Computed values

AlFeLa2O6 in P4/mmm, at 6 GPa
functional: TPSS
remark: doubtful
maximum spin magnetic moment on a single atom: 2.030 μB

TaNbW2 in P2/m, -2% uniaxial strain along [100]
functional: PBEsol
cell parameter a: 2.724 Å
lattice parameter b: 4.565 Å
c lattice constant: 5.340 Å
mass per unit volume: 16.28 g/cm3
nearest-neighbor distance averaged over all atoms: 2.724 Å
shortest bond length from Ta to its first coordination sphere: 2.724 Å

TaAlSn2O6 in P4/mmm
functional: PBE
cell parameter a: 3.963 Å
c lattice constant: 7.865 Å
mass per unit volume: 7.277 g/cm3
nearest-neighbor distance averaged over all atoms: 2.086 Å

Zn3Mg5Se8 in R3m
functional: MACE-MPA-0+D3(BJ) (machine-learned potential)
elastic constant C44: 44.44 GPa

ReSSe in R3m
functional: PBE+D3(BJ)
bulk modulus B: 56 GPa

Pd3Mg2O8 in P63mc, +2.25% shear strain between [1-100] and [0001]
functional: r2SCAN+rVV10
computed VBM–CBM gap: 1.2 eV

Ga4SeS3 in P3m1, +0.5% biaxial strain in the (0001) plane
functional: HSE06@PBE
computed min. direct gap: 2.106 eV

Sc2GaAlO6 in P-6m2, -2.4% uniaxial strain along [11-20]
functional: MACE-MPA-0 (machine-learned potential)
strain energy per atom: 4.317 meV/atom
σ (uniaxial, tension positive): -5.332 GPa